β-ZrF4 (-111) surface, reaction Zr(NMe2)* + F* + Ga(NMe2)3(g) → Zr(NMe2)2* + GaF(NMe2)2(g) at a top Zr atom (originally bonded to 6 F), surface area of 1.80 nm² per cell; r2SCAN+rVV10 (remark: not checked against measurements; a state may be metastable); reaction energy of ligand uptake 0.54 eV